## InGaO2 in R-3m, (11-20) surface, 4.5 Å film
HISS results
conduction band minimum below the vacuum level: 4.28 eV

## CdZn₄SSe₄ (100) surface in I-4m2, film thickness 4.0 Å
r²SCAN results
conduction band minimum below the vacuum level: 3.28 eV

## Sr₂ZnO₂I₂ in I4/mmm, two-dimensional (2D) nanosheet, number of layers: 2
EV93 results
conduction band minimum below the vacuum level: 2.95 eV

## HfS (110) surface in I4₁md, film thickness 11.9 Å
HSE results
conduction band minimum below the vacuum level: 2.64 eV

## VOF₂ in Imm2, two-dimensional (2D) nanosheet, number of layers: 3
r2SCAN+D3(BJ) results
conduction band minimum below the vacuum level: 6.13 eV

## FrAuI₂Cl (100) surface in I4/mmm, film thickness 8.1 Å
HISS results
conduction band minimum below the vacuum level: 4.59 eV

## NaNiO₂ (010) surface in P2₁/c, film thickness 9.0 Å
r²SCAN results
conduction band minimum below the vacuum level: 3.86 eV

## Fr₅HF₄ (100) surface in I4/m, film thickness 9.7 Å
r²SCAN results
conduction band minimum below the vacuum level: 0.43 eV

## MgPb₃S₂Se₂ (11-20) surface in R3m, film thickness 8.2 Å
GGA-PBEsol results
conduction band minimum below the vacuum level: 3.38 eV

## Na₄InBr₅ (100) surface in I4/m, film thickness 9.6 Å
GGA-PBEsol results
conduction band minimum below the vacuum level: 1.99 eV

## Cu₂HfS₃ (010) surface in P2₁/m, film thickness 5.5 Å
optB88-vdW results
conduction band minimum below the vacuum level: 5.09 eV

## TaAsO₅ (100) surface in P4/n, film thickness 16.6 Å
r²SCAN results
conduction band minimum below the vacuum level: 5.04 eV